## orthorhombic Ta-Mo compound TaMo7 in Immm, No. 71
EAM (force field) results
lowest zone-centre optic mode frequency (negative when imaginary): 98.61 cm⁻¹

## C4H3N3 in Pc
r2SCAN+D3(BJ) results
calculated electronic band gap: 4.56 eV